DFT results

r2SCAN+rVV10 predicts that ZrI4 (No. 15) has an electron mass (at 7° from [10−1]) of 1.5 m_e, an electron mass (along [101]) of 2.7 m_e and an electron mass (along b) of 3.8 m_e.

r2SCAN+U+rVV10 gives Mn3VI8 (No. 166) an electron mass (in the ab plane) of 0.97 m_e and an electron mass (along c) of 21 m_e.